Calculated properties

Within PBEsol, TiTa₄W₅ in P4/mmm, tetragonal is found to have a power reflection coefficient at 589 nm of 51.84 % and a refractive index at 193 nm of 1.182. Within rev-vdW-DF2, GeS (germanium monosulfide) in Amm2, orthorhombic is found to have a power reflection coefficient at 589 nm of 46.75 %, a refractive index at 589 nm of 4.866, an absorption index k at 589 nm of 1.463, a refractive index at 193 nm of 1.282 and an absorption index k at 193 nm of 2.302. Measurements on GeS (Pnma) find a refractive index of 3.5 (single crystal, 298 K, zero-frequency limit, electronic part only).